compound	space group	case	theory	result
BaSrZr2O6	Fm-3m	under biaxial strain of +1.6% in the (111) plane	PET-MAD-S 1.6 (machine-learned potential)	energy difference ΔE with respect to the unstrained lattice 6.584 meV atom⁻¹; ⟨σ∥⟩ (tension positive) 4.459 GPa
TiMoN	Imma	uniaxially strained by -0.5% along [010]	PET-OMAD-S (machine-learned potential)	energy difference ΔE with respect to the unstrained lattice 0.303 meV atom⁻¹; uniaxial tensile stress (negative in compression) -1.674 GPa
scheelite-type AgTcO4	-	uniaxially strained by +3% along [001]	PBE	energy difference ΔE with respect to the unstrained lattice 0.298 meV atom⁻¹; uniaxial tensile stress (negative in compression) 0.205 GPa
FeCoPt2B4	Pm	+1.6% biaxial strain in the (100) plane	LDA	energy difference ΔE with respect to the unstrained lattice 4.944 meV atom⁻¹; ⟨σ∥⟩ (tension positive) 5.233 GPa